Simulation summary

When gaseous Ge(NMe2)4 (name: tetrakis(dimethylamino)germane) is calculated with G0W0@ωB97X-D3(BJ)//ωB97X-D3(BJ), the E_B of occupied level 1 (numbered from the HOMO, degenerate levels grouped) is 7.9 eV, the E_B of occupied level 2 (numbered from the HOMO, degenerate levels grouped) is 8.7 eV, the E_B of occupied level 3 (numbered from the HOMO, degenerate levels grouped) is 9.4 eV, the E_B of occupied level 4 (numbered from the HOMO, degenerate levels grouped) is 11.3 eV, the E_B of occupied level 5 (numbered from the HOMO, degenerate levels grouped) is 11.8 eV and the E_B of occupied level 6 (numbered from the HOMO, degenerate levels grouped) is 12.8 eV.
When the gas-phase ligand exchange SiBr4 + SiH(CH3)3 → SiHBr3 + SiBr(CH3)3 is calculated with ωB97X-D3(BJ), the ΔS‡(298 K, 1 bar) relative to separated reactants on the singlet surface is -160.2 J/(mol K) and the vibrational zero-point component of Δ‡H on the singlet PES referenced to the separated reactants is 3.3 kJ/mol.
We ran ωB97M-V/SMD//B3LYP-D4 on the reaction of GeH(SiH₃)₂–SiH₃ (model compound for SiGe) with HF and the H₃O⁺ ion that cleaves the Ge–Si linkage in water (3 further explicit H2O molecules, [etchant] 1 M, preassociated, dissociative path) (remark: this method missed its lab check; ωB97M-V's barriers for Ge and SiGe are far above those from measured etch rates) and found that its Δ‡G at 25 °C (greatest increase from the reactants or any preceding local minimum) is 188.2 kJ/mol and its common logarithm of the transition-state theory (TST) rate per bond per second with 1 molar pre-associated etchant at 25 °C is -20.2.
We ran rev-vdW-DF2 on the reaction MoCp(CO)2(NO)* → MoCp(CO)2* + NO* on Mo(110) precovered with 9.1 NH per nm² (1.75 nm² cell) (remark: this method missed its lab check on clean surfaces' barriers; the layer has a lower arrangement that the search missed; the layer rearranges into a higher form than its reference, and a lower one may exist) and found that its forward activation barrier from the adsorbed reactant is 0.86 eV, its transition-state energy referenced to the vapour-phase reactant is -4.32 eV and its E_TS(covered) − E_TS(clean), both relative to the gas phase is 1.31 eV.
We ran r2SCAN+rVV10 on the band of the symmetric In-C stretch of CH3 bonded to In (one mode per cell) at the reacting site after the step O-SiMe3* + InMe3 → O-InMe2* + SiMe4 (earlier: SiMe3(NMe2) binds at O-H and loses NMe2 as HNMe2) on α-cristobalite SiO₂(101) slab bearing 4.9 single silanols (≡Si-OH) per square nanometer of surface (cell area 1.6 nm²) (remark: not checked against measurements; the product may have lower forms; less sure, as it couples to atoms that were held) and found that its absolute IR intensity A per cell (E-field perpendicular to the surface) is 3.4 km/mol.
When an interstitial O₂ molecule in amorphous In-Ga-Zn oxide (In:Ga:Zn = 2:1:2) (mean over sites beside voids) is calculated with r²SCAN (remark: a learned potential made the glass; not checked against measurements, and a related check on crystals missed), the (0/2-) level's depth below the conduction band minimum is 0.25 eV, the (0/-) level's depth below the conduction band minimum is 0.32 eV and the (-/2-) level's depth below the conduction band minimum is 0.14 eV.
We ran DD-PBE0 on HSE06 geometries on the N–N complex (N_O–N_O) in rock-salt magnesium oxide (charge -1, spin 1/2, about D2h symmetry, nucleus: N with 6 Mg at 2.09 to 2.12 Å, part of the defect and with the most spin, mean of 2 alike) and found that its ¹⁴N Fermi contact hyperfine constant is 18.0 MHz, its dipolar hyperfine coupling T of ¹⁴N (A∥ = A_iso + 2T) is 22.0 MHz, its e²Qq/h (¹⁴N) is 3.96 MHz and its atomic spin population (Voronoi partitioning) is 0.456 electrons.
When one impact of a neutral 15 eV Ar atom on surface obtained by adding 13.5 F atoms per nm² to pristine Si(100) with tilted dimers in p(2×2) order (along the surface normal, aiming point 0.1 Å from the uppermost Si atom, trajectory missing F 0.8 Å above the top by 1.30 Å and F 0.6 Å above the top by 1.50 Å, 0 K slab, at the instant of maximum force on the projectile) is calculated with r²SCAN (remark: not checked against measurements; one trajectory, not a mean), the potential energy referenced to the undisturbed surface and a distant projectile is 7.78 eV.